DFT results

According to PBEsol, Li4HF3 (#221) (uniaxially strained by -0.75% along [111]) has a conduction-band effective mass of 1.25 m0.